crystal  system  theory  remark  core-level Co 2p3/2 binding energy (from the Fermi level, calibrated to one measured line) [eV]
adsorbate-free Co(0001)  surface Co atom (bonded to H and 9 Co; level with the adsorbate-free surface's top heavy atom; one of 3 alike) beside adsorbed atomic H, coverage = 1.19/nm2  RPBE ΔSCF on r²SCAN+rVV10 geometries  its calibration, in a metal, may not carry over; about the mean of a spin-split line  778.15